Formula; Symmetry; Case; Method; Remark; Result
orthorhombic TlNa2Br3; Immm, orthorhombic; -; DFT (r2SCAN); -; theoretical band gap 3.51 eV
rhombohedral GaZn3Y3La; R-3m, rhombohedral; R-3m-type order, 25% pairs of dissimilar atoms; hybrid DFT (HSE06); doubtful: it includes the strain energy of another functional's geometry; energy relative to the R3m order with 50% unlike pairs -3.280 meV/atom